Computed values

## orthorhombic CoPd2(001) [Immm], film 12.1 angstroms in thickness
r2SCAN results
total magnetic moment per atom: 0.94 μB/atom

## MoSeTe, Bi_Te in a sheet, 1/12 substitution
HSE06 results
calculated largest gap near E_F: 0.865 eV
total magnetic moment per cell: 1 μB
largest local magnetic moment (spin contribution): 0.433 μB